Simulation summary

According to r²SCAN, a Ga atom (bonded to 4 O; 3.32 Å from the defect) at an O vacancy (charge +2; the missing O was bonded to 1 In, 1 Ga and 2 Zn; nearest metals Ga at 2.2 Å, In at 2.4 Å, Zn at 2.7 Å, Zn at 2.9 Å and Ga at 3.3 Å) in amorphous InGaZnO4 (cooled at 270 K/ps) (remark: such values missed their lab check; a learned potential made the glass) has a ⁷¹Ga quadrupole coupling C_Q (eQV_zz/h) of 10.8 MHz and an asymmetry η_Q of the quadrupole coupling tensor of 0.84.